Calculated properties

magnesium germanium nitride (MgGeN2) [R3m]; PET-OMAD-S (machine-learned potential); B0: 137 GPa
PbSi5 [P3m1]; DFT-LDA; C33: 165.6 GPa; C44: 44.18 GPa; Poisson's ratio νH in the Hill approximation: 0.257; longitudinal sound velocity vl (polycrystalline): 5.648 km s⁻¹; transverse elastic wave velocity in the polycrystal: 3.230 km s⁻¹; Debye temperature from elastic constants: 381.6 K
GaAlPAs [R3m], (11-20) biaxial strain, ε = +1%; PET-OMAD-S (machine-learned potential); atomic volume: 21.8 A^3/atom
rock-salt MgS [Fm-3m]; DFT (PBE); computed bandgap energy: 2.75 eV
molybdenum titanium nitride (Mo3Ti4N7) [C2/m]; WC; atomic volume: 9.7 A^3/atom
Fe2CoPdNi4 [C2/m], +1.5% uniaxial strain along [010]; DFT (PBE); longest center-to-vertex distance in the Pd coordination polyhedron: 2.580 Å; average transverse strain: -0.539 %
zinc gallium aluminum oxide (Zn2GaAl3O8) [Cm]; DFT (PBE) (remark: doubtful); mh* (harmonic average over directions): 1.769 m_e
MgO [F-43m]; HSE06@PBE; computed Eg^dir: 5.210 eV [experiment: MgO (Fm-3m): band gap 7.8 eV (direct)]